Simulation summary

Calculations on tetragonal Bi1 Ca2 Sn1 [P4/mmm] with r2SCAN+rVV10 yield a calculated bandgap of 0.00 eV.
With HSE06, we obtain for monoclinic Cl6 Cs2 Rb3 Tl1 [C2/m] a calculated bandgap of 5.22 eV.
With HSE06, we obtain for Mg2MnI6 [P-31m] a calculated bandgap of 3.94 eV.
Calculations on orthorhombic Br1 Se1 Te1 [Cmcm] with HSE06 yield a calculated bandgap of 0.00 eV.
Calculations on monoclinic Pt2 Sb2 Sc1 Y1 [Pm] with HSE06 yield a calculated bandgap of 0.86 eV.
Calculations on tetragonal As3 La2 Ni4 P1 [P-4m2] with HSE06 yield a calculated bandgap of 0.00 eV.
With r2SCAN+rVV10, we obtain for K3HCl2 [Immm] a calculated bandgap of 4.54 eV.
Calculations on monoclinic Ag1 O6 Ta2 [C2/m] with HSE06 yield a calculated bandgap of 1.81 eV.